DFT (r2SCAN) run on zincblende cadmium(II) telluride (space group F-43m), In-vacancy pair (In_{Cd}–v_{Cd}), in the q = -1 charge state finished: Bader charge on a single Te atom at 4.9 Å from the defect centre = -0.60 e, Bader charge on a single Cd atom at 5.1 Å from the defect centre = 0.58 e, mean QTAIM charge q(Cd) of 4 atoms 6.0 Å from the centre of the defect = 0.58 e, Bader charge on a single Cd atom at 6.8 Å from the defect centre = 0.59 e